First-principles data

CdMnO2 (P3m1) was studied in optB88-vdW (remark: not the ground state), where its density of states within about 0.4 eV of the Fermi level equals 0.170 states/eV per atom, its spin polarisation near the Fermi level equals 55.88 % and its largest spin moment on one atom equals 4.365 μB.

LaCuSn (P6₃/mmc) was studied in DFT-PBE (remark: doubtful: the average over energy may be far from the value at the Fermi level itself, and can even change the other way), where its density of states within about 0.4 eV of the Fermi level equals 0.495 states/eV per atom.

Within DFT (LDA), SnSiGe (Pmma) (1/1 superlattice) is found to have a density of states within about 0.4 eV of the Fermi level of 0.123 states/eV per atom.

Within PBEsol+SOC, HfZrN₂ (C2/m) is found to have a density of states within about 0.4 eV of the Fermi level of 0.305 states/eV per atom.

TaW₃ (R3̄m) was studied in revPBE, where its density of states within about 0.4 eV of the Fermi level equals 0.399 states/eV per atom.

Within DFT-r2SCAN, Cu₃TeSe (Pmm2) (3/3 superlattice) is found to have a density of states within about 0.4 eV of the Fermi level of 0.408 states/eV per atom.

InGaNAs (P3m1) was studied in DFT-r2SCAN, where its density of states within about 0.4 eV of the Fermi level equals 0.079 states/eV per atom.

Within DFT-PBE, TaHfVC₂ (R3m) (remark: doubtful) is found to have a density of states within about 0.4 eV of the Fermi level of 0.396 states/eV per atom.